Computed values

* HfF4 (-111) surface, top Hf atom (originally bonded to 6 F) carrying 2 CH3 (the surface has 2 F fewer), 1.78 nm² cell: r²SCAN+rVV10 Bader charge on Hf 2.65 e, sum of the Bader charges of the ligands -1.06 e, outward shift of the Hf atom 0.04 Å, shortest Hf–surface bond length 2.06 Å, residual coordination number of the Hf atom to the surface 4
* HfOF2 in amorphous form, top Hf atom (originally bonded to 6 F) carrying 4 C2H5 (the surface has 4 F fewer), 1.39 nm² cell: r²SCAN+rVV10 (remark: one site of one small amorphous model) Bader charge on Hf 2.37 e, sum of the Bader charges of the ligands -2.00 e, outward shift of the Hf atom 0.16 Å, shortest Hf–surface bond length 2.09 Å, residual coordination number of the Hf atom to the surface 2